Computed values

We ran DFT (LDA) on sphalerite-type GaN with Ca and Zr occupying 4.17% and 4.17% of the cation sublattice, respectively (stress-free, one quasi-random Ga44Ca2Zr2N48 cell) (remark: not checked against measurements) and found that its unit-cell edge length a is 4.505 Å. We ran DFT (LDA) on SrHfO3 perovskite ((001) film at 0% biaxial strain, space group Pnma, pseudocubic axes a ≤ b) (remark: not checked against measurements) and found that its unit-cell edge length a is 4.037 Å, its cell parameter along the b axis is 4.037 Å, its cell length c is 4.039 Å, its volume per formula unit is 65.82 Å3, its mean metal–anion–metal bridging angle between octahedra is 155.6 ° and its maximum deviation of the cell angles from 90° is 0.5 °. When yttrium-doped wurtzite AlN (33.3% of cation sites) (stress-free, one quasi-random Al32Y16N48 cell) is calculated with DFT-PBEsol (remark: not checked against measurements), the unit-cell edge length a is 3.350 Å and the c-axis length is 5.151 Å. When TiO2:Al (rutile, 2 Al_Ti + 1 V_O in 8 f.u.) (lowest arrangement found, (101) film strained 50% of the way to the lattice of RuO2, space group P1, the ideal rutile cell's axes) is calculated with DFT-PBEsol (remark: not checked against measurements), the unit-cell edge length a is 4.561 Å, the cell parameter along the b axis is 4.508 Å, the cell length c is 2.953 Å, the volume per formula unit is 30.34 Å3 and the maximum deviation of the cell angles from 90° is 1.9 °.